Calculated properties

amorphous Al₂O₃ with 7.2 OH/nm², (cyclopentadienyl)indium adsorbed, simulation cell cross-section 1.11 nm²
functional: ωB97M-V//r2SCAN+rVV10
remark: not checked against measurements; one patch of a glass that a learned potential made; the adsorbed molecule has a nearly broken bond; the slab has a lower form
molecular ΔE_ads (negative for binding): -1.01 eV

dissociative ionization of gaseous SnI₄ into SnI₃ + I⁺ + 2 e⁻ by electron impact
functional: CCSD(T)//ωB97X-D3(BJ)
remark: not checked against measurements
thermodynamic threshold (T = 0 K): 12.50 eV